Within harmonic transition-state theory on rev-vdW-DF2, AlHF(a) → AlF(a) + H(a) on RhAl(110)-Al/Rh (remark: this method missed its lab check on barriers) is found to have a log10 of the site-normalized backward rate constant in s⁻¹ at unit coverages, 300 °C of 11.9.